{"formula": "gas-phase abstraction Ru(Me-amd)2(CO)2 + CH3 → Ru(CH3NC(CH2)NCH3)(Me-amd)(CO)2 + CH4", "case": "Me-amd: N,N'-dimethylacetamidinate", "xc": "ωB97X-D3(BJ)", "Hirshfeld charge on the Ru in the first product [e]": 0.42, "C-H distance (new bond in the second product) [Å]": 1.10, "C-H Mayer bond order (new bond in the second product)": 1.00, "Hirshfeld charge on the C in the second product [e]": -0.17}
{"formula": "gas-phase abstraction Ru(C2H5)Cp(CO)2 + Br → Ru(CH3CH)Cp(CO)2 + HBr", "xc": "ωB97X-D3(BJ)", "Hirshfeld charge on the Ru in the first product [e]": 0.33, "Br-H distance (new bond in the second product) [Å]": 1.42, "Br-H Mayer bond order (new bond in the second product)": 0.99, "Hirshfeld charge on the Br in the second product [e]": -0.10}